{"formula": "monoclinic GaScI4", "sg": "C2/m", "xc": "r2SCAN+rVV10", "theoretical E_g (direct) [eV]": 0.62, "theoretical E_g^SOC [eV]": 0.54}
{"formula": "monoclinic V2Nb2MgO8", "sg": "C2", "xc": "r2SCAN+U", "net magnetic moment μ [μ_B/atom]": 0.00}